Calculated properties

near-interface N dangling bond with two N-Si back bonds in a nitrided-SiO<sub>2</sub>/Si(001) stack, 1.9 Å into the amorphous SiO2 from interface 2, total charge -1, reaction: N-H → bare N + H in a nearby bond by HSE06 hybrid DFT (remark: one path at one site in one model; the products have a lower arrangement; not checked against measurements) => energy of the final state relative to the neutral passivated site alone and an electron at the conduction edge of Si 3.39 eV